HSE06 gives Si-site vanadium paired with the H interstitial in 4H-carborundum (4H polytype, charge -2, spin 1, on the quasi-cubic site of Si, about Cs symmetry, nucleus: Si with 4 C at 1.83 to 1.93 Å and 1 H at 1.87 Å, 2.94 Å from the atom with the most spin, mean of 2 alike) (remark: the isotropic part lacks core polarization) an isotropic ²⁹Si hyperfine parameter A_iso of -17.5 MHz and a ²⁹Si anisotropic HFCC A_aniso (A∥ = A_iso + 2A_aniso) of -0.76 MHz.

ωB97X-D3(BJ) predicts that gaseous MgCl(NEtMe)⁺ (doublet, cation of: chloro(ethylmethylamido)magnesium) has a net atomic charge of magnesium in the Hirshfeld scheme of 0.75 e, a net atomic charge of chlorine in the Hirshfeld scheme of -0.30 e, a Hirshfeld charge of the ethylmethylamido group of 0.55 e, a Hirshfeld spin population on the Mg atom of 0.03, a Hirshfeld spin population on the Cl atom of 0.00 and a spin population on the NMeEt fragment from Hirshfeld analysis of 0.96.

r2SCAN gives vacancy-mediated Pd diffusion in molybdenum monophosphide (MoP) (space group P-6m2, no. 187) (substituting for P, as a complex with a vacant P site) (remark: not checked against measurements; activation energies built on it missed their lab check) a migration barrier within the (001) plane of 1.74 eV, an Em (3D), upper bound of 3.77 eV and a highest saddle-point energy for solute jumps, relative to the most stable solute–vacancy pair of 1.26 eV.

PBEsol gives a single Ag adatom on Ir(111) under 1.5% of biaxial compression (remark: not checked against measurements) a lowest-barrier direction's hop activation energy of 0.108 eV.

PBEsol gives the band of the Ga-O stretch of OH bonded to Ga (the lower in wavenumber of 2 such; one mode per cell) at the reacting site after the step O-ZrCl3* + H2O → O-ZrCl2(OH)* + HCl (earlier: ZrCl4 binds at O-H and loses Cl as HCl) on a-InGaZnO4 (6.9 OH/nm²) (simulation cell of 1.2 nm²) (remark: such values missed their lab check in r2SCAN+rVV10; one small patch, and a learned potential made the glass; other bonds also changed, which the equation doesn't show; the product may have lower forms) a harmonic wavenumber of 607 cm-1.

PBEsol gives the band of the bend of OH bonded to two Al (mixed with the Mo-F stretch of F bonded to Mo; the 4th highest in wavenumber of 4 such; one mode per cell) at the reacting site after the step O-H* + MoF6 → O-MoF5* + HF on α-Al2O3(0001) (hydroxylated, bridging OH: 15.3 nm⁻²) (simulation cell of 1.4 nm²) (remark: not checked against measurements; the product may have lower forms; less sure, as it couples to atoms that were held) an IR band intensity per simulation cell (electric field along the surface normal) of 1.0 km/mol.

LAK on r2SCAN geometries gives an O atom (bonded to 3 Ga at 1.83 to 1.98 Å) in amorphous Ga-Zn mixed oxide with a molar Ga-to-Zn ratio of 5:1 (melt-quench model no. 6, without defects) (remark: such values missed their lab check; a learned potential made the glass) a nuclear quadrupole coupling constant C_Q of ¹⁷O of 4.46 MHz.

harmonic transition-state theory on r2SCAN+rVV10//rev-vdW-DF2 predicts that the reaction CH2N(CH2)CH2* → CH2N(CH)CH2* + H* on Pt(111) (remark: the same calculation in rev-vdW-DF2 missed its lab check on barriers) has a log10(kf/s⁻¹) at 200 °C of -2.0, a log10(kf/s⁻¹) at 300 °C of 0.7, a log10(kf/s⁻¹) at 400 °C of 2.5 and a log10 of the backward rate constant in site⁻¹ s⁻¹ at 300 °C and unit coverages of 6.0.

HSE06//r2SCAN+rVV10 predicts that bare buckled-dimer Ge(100), p(2×2) cell, following iodine adsorption to 9.4 × 10¹⁴ cm⁻² (cell area 1.28 nm²) (remark: a rebuilt layer, which a real surface needn't reach; r2SCAN+rVV10 missed its lab check on level shifts) has a change in vacuum level on surface modification, aligned to the potential in the slab interior of 1.15 eV.

PBEsol on HSE06 geometries gives the C–Mg complex (C_N–Mg_B) in boron nitride (BN) (space group F-43m, no. 216) (charge -1, spin 1/2, about C3v symmetry, nucleus: B with 4 N at 1.54 to 1.57 Å, 3.73 Å from the atom with the most spin, mean of 3 alike) an isotropic ¹¹B hyperfine coupling constant of 6.39 MHz, a b(¹¹B) (A∥ = a + 2b) of 1.43 MHz, a ¹¹B quadrupolar coupling constant CQ of -0.19 MHz and a local spin population from Voronoi analysis of 0.009 electrons.

r2SCAN + defect scattering theory predicts that C at a vacancy of Al near Al on Zr's site in Zr4Al3 (space group P6/mmm) (replacing one 2d Zr atom) (remark: not checked against measurements; another form may be the real one) has a direction-averaged residual resistivity per atomic percent in the dilute limit of 37.9 μΩ cm per at.%, an a-axis residual resistivity per atomic percent in the dilute limit of 52.6 μΩ cm per at.% and a Δρ0,c per at.% in the dilute limit of 8.55 μΩ cm per at.%.

r2SCAN ΔSCF on r2SCAN+rVV10 geometries predicts that a surface O atom (bonded to 4 La; 0.9 Å below the adsorbate-free surface's top heavy atom; one of 3 alike) beside reacted hexafluorobutadiene (split into 3 × F (on La) and C4F3 (on La and O)) on clean (0001) surface of hexagonal La2O3 (θ = 0.83 nm⁻²) (remark: its lab check passed, but had no case like this; other products may be lower; a little less sure, as it converged slowly) has an EB(O 1s) (adsorbate-free surface E_vac = 0, calibrated to one experimental line) of 533.22 eV.